Calculated properties

Calculations on t-HfO2:Sm (P42/nmc) with 18.8% Sm on the cation sublattice and 4.69% charge-compensating V_O on the O sublattice (zero stress, one Hf26Sm6O61 special quasirandom structure (SQS)) with r2SCAN+rVV10 (remark: the tetragonal cell is distorted, and is tetragonal only on average; the cell is held, and may deform if free; nearer to cubic than to tetragonal) yield an effective polar phonon frequency of 213 cm-1.
Calculations on t-HfO2:Be (P42/nmc) with 3.12% Be on the cation sublattice and 1.56% charge-compensating V_O on the O sublattice (zero stress, one Hf31BeO63 special quasirandom structure (SQS)) with r2SCAN+rVV10 (remark: the tetragonal cell is distorted, and is tetragonal only on average; the cell is held, and may deform if free) yield an effective polar phonon frequency of 215 cm-1.
Calculations on tetragonal (P42/nmc) ZrO2 with Si on 6.25% of the cation sites and Ti on 6.25% of the cation sites (stress-free, one quasi-random Zr28Si2Ti2O64 cell) with r2SCAN+rVV10 (remark: the tetragonal cell is distorted, and is tetragonal only on average; the cell is held, and may deform if free) yield an effective polar phonon frequency of 220 cm-1.
Calculations on wurtzite AlN containing 16.7 at.% chromium relative to total cations (zero stress, one Al40Cr8N48 special quasirandom structure (SQS)) with r2SCAN+rVV10 (remark: the gap is narrow, which makes responses unsure) yield an effective polar phonon frequency (perpendicular to c) of 606 cm-1 and an effective polar phonon frequency (along c) of 572 cm-1.